Simulation summary

- 3C-SiC (F-43m), Al on Si's site next to interstitial H, 3C polytype, charge 0, Cs symmetry, atom: the defect's Al, with 1 H and 4 C as neighbours: r²SCAN Einstein frequency along the stiffest axis (all other atoms fixed) 510 cm^-1, single-atom vibrational frequency along the axis of intermediate stiffness with all other atoms frozen 496 cm^-1, single-atom vibrational frequency in the softest direction with all other atoms frozen 337 cm^-1